When V_O + N near the interface of a-SiO2 on a-InGaZnO4 (depth in a-InGaZnO4 = 6.4 Å, relative to interface 1) is calculated with HSE06 (remark: one site in one model; the defect moves or rebonds away from this site), the net spin magnetic moment in charge state +5 is 0.00 Bohr magnetons, the distance from the N atom to its nearest bonded neighbor, O, in the +5 charge state is 1.222 Å and the atomic charge of N in the intrinsic atomic orbital basis, charge state +5 is 0.37 e. We ran HSE06 on Ge on Si's site near the interface of SiO2 on Si0.75Ge0.25(001) strained to Si (site in the amorphous SiO2 film, 1.8 Å off interface 2, CN = 4 (O)) (remark: one site in one model) and found that its net spin magnetic moment in charge state 0 is 0.00 Bohr magnetons, its distance from the Ge atom to its nearest bonded neighbor, O, in the 0 charge state is 1.762 Å and its atomic charge of Ge in the intrinsic atomic orbital basis, charge state 0 is 1.20 e. When a near-interface V_C for SiO2 on polar-face 4H-SiC (model 3) (interface 2: SiO2 on the (000-1) C-polar face of 4H-SiC, site 3.2 Å into the 4H-SiC, 4 Si neighbours) is calculated with HSE06 (remark: one site in one model), the net spin magnetic moment in charge state +1 is 1 Bohr magnetons, the minimum Si–Si distance across the vacancy (q = +1) is 2.81 Å and the largest Hirshfeld atomic magnetic moment, on Si, in charge state +1 is 0.16 Bohr magnetons. When an O vacancy near the interface of HfO2/SiO2 on Si(001) (model 2) (1.6 Å deep in a-SiO2 beyond interface no. 3 (second interface of SiO2 with HfO2), 1 Hf and 2 Si around the site) is calculated with HSE06 (remark: one site in one model; the defect moves or rebonds away from this site), the net spin magnetic moment in charge state +2 is 0.00 Bohr magnetons and the shortest Si-Hf internuclear distance across the vacancy with the defect in charge state +2 is 3.37 Å.